Calculated properties

We ran rev-vdW-DF2 on YRh2B2C(100) (space group No. 139) (film thickness 3.7 Å) and found that its WF is 4.42 eV. When a (100)-cut slab of SrTiN2 (roughly 10 Å in thickness, outermost Ti sites occupied by Ge) is calculated with DFT (PBEsol), the E_vac − E_VBM is 3.92 eV. We ran DFT (PBEsol) on Au replacing Fe (Au_Fe) (next to 6 Ga and 3 U) in U3Fe2PtGa3 (space group No. 143) (1 out of 6) (remark: doubtful) and found that its unit-cell edge length a is 6.647 angstrom, its c-axis length is 4.014 angstrom, its average distance from the dopant site to its 9 nearest neighbors is 2.737 angstrom and its change in cell volume per atom is 2.840 %. We ran r2SCAN+SOC on Sc3TaNb2C6(010) (space group No. 12) (film thickness 9.5 Å) and found that its density of electronic states g(E) within roughly 0.2 eV on either side of the Fermi level is 0.182 states/eV per atom.